| compound | case | method | average Bader charge per Be atom [e] | average Bader charge per Hf atom [e] | average Bader charge per Zr atom [e] | average Bader charge per O atom [e] |
|---|---|---|---|---|---|---|
| antipolar Pbca phase of Hf0.5Zr0.5O2 with Be substituted on 9.38% of the cation sites and 4.69% of the O sites vacant for charge compensation | fully relaxed, single Zr15Hf14Be3O61 SQS | r2SCAN+rVV10 | 1.76 | 2.72 | 2.69 | -1.37 |